Computed values

Q: What does DFT (PBEsol) give for the band of the Si-O stretch of OH bonded to Si (the 2nd highest in wavenumber of 3 such; one mode per cell) at the reacting site after the step O-SiHCl2* + H2O → O-SiHCl(OH)* + HCl (earlier: SiHCl3 binds at O-H and loses Cl as HCl) on a-SiO2 with 4.1 surface OH sites per nm² (1.5 nm² surface cell) (remark: not checked against measurements; one small patch, and a learned potential made the glass; the product may have lower forms)?
A: The per-cell infrared absorption intensity for light polarized normal to the surface is 23 km/mol.

Task: estimate the RPBE at r2SCAN's lattice result for a nearest-neighbor Cl_C–N_i pair in 4H-SiC (4H polytype, charge -1, Cs symmetry, atom: the defect's N, with 3 Si and 1 Cl as neighbours) (remark: further local modes may be missing).
Answer: largest wavenumber from the one-atom partial Hessian (rest of the lattice frozen) 707 cm⁻¹

Task: estimate the RPBE-D3//r2SCAN+rVV10 result for CoCp(CO)2 adsorbed on chlorinated monoclinic HfO2(-111), with 2.3 terminal Cl and 6.9 bridging Cl per nm² (molecularly adsorbed at 0.76 per nm²) (remark: not checked against measurements).
Answer: adsorption energy E_ads (negative = exothermic) -0.52 eV

Q: What does r2SCAN+rVV10//rev-vdW-DF2 give for AlCl2 on Al/Sc-terminated Al3Sc(111) (remark: the same calculation in rev-vdW-DF2 missed its lab check)?
A: The energy of formation from Al(s), HCl(g) and H2(g) is -3.43 eV.